Q: What does RPBE//rev-vdW-DF2 give for CH3NH* dissociation to CH2NH* + H* at the (10-11) surface of ruthenium (remark: not checked against measurements)?
A: The reaction energy E_rxn, non-interacting separate adsorbates is -0.23 eV.

Q: What does PBE0-D3(BJ) on r2SCAN+rVV10 geometries give for the reaction B-O + H2O → B-OH + H-O of one molecule with one B-O bond in borosilicate glass (Si30B8O72 model, Si:B = 15:4) (typical-bond average, N = 3) (remark: the same calculation in r2SCAN+rVV10 missed its lab check on reaction energies; the glass is a bond-switching model)?
A: The energy of the product minus that of the free molecule plus the empty glass is -0.19 eV.

Task: estimate the r2SCAN+rVV10//rev-vdW-DF2 result for the elementary step Al(Me-AMD)Cl* → Al(Me-AMD)* + Cl* over the Al–Co-terminated (110) surface of CoAl (Me-amd: N,N'-dimethylacetamidinate) (remark: this method puts whole depositions too far uphill; the slab's lower magnetic state isn't used).
Answer: reaction energy E_rxn, non-interacting separate adsorbates -0.19 eV

Task: estimate the rev-vdW-DF2 result for Ti(NH2)Cl(ad) → Ti(HCl)(NH)(ad) on TiN(100) (N/Ti-terminated) (remark: this method puts whole depositions too far uphill).
Answer: reaction energy E_rxn, non-interacting separate adsorbates 3.04 eV